Calculated properties

Rh4Zn3In (R-3m, No. 166) by r2SCAN → mean Bader charge (Rh) -0.53 e, mean Bader charge (Zn) 0.46 e, mean Bader charge (In) 0.73 e
C8H22I6N2 (P-1, No. 2) by r²SCAN+rVV10 → elastic constant (C44) 3.9 GPa, elastic constant (C55) 12.9 GPa, elastic constant (C66) 3.7 GPa, elastic constant (C14) -2.1 GPa, elastic constant (C15) 9.8 GPa, elastic constant (C16) 1.1 GPa
Nb4ZnC3 (P6_3/mmc, No. 194) by r2SCAN → resistivity times mean free path along worst axis 149 ×10⁻¹⁶ Ω m²
SrNi2Zn (R-3m, No. 166) by r2SCAN → mean Bader charge (Sr) 1.32 e, mean Bader charge (Ni) -0.58 e, mean Bader charge (Zn) -0.17 e